Calculations on monoclinic TiWAl6 [C2/m, monoclinic] (+0.5% [100] uniaxial strain) with r2SCAN yield a maximum first-shell Ti–neighbour separation r_max of 2.860 angstrom and an average transverse strain of -0.092 %.
With r2SCAN, we obtain for orthorhombic Ti8SiGeC4S2 [Imm2, orthorhombic] (under an applied pressure of 4 GPa) a maximum first-shell Ti–neighbour separation r_max of 2.138 angstrom and a ΔV/V_0 of -2.146 %.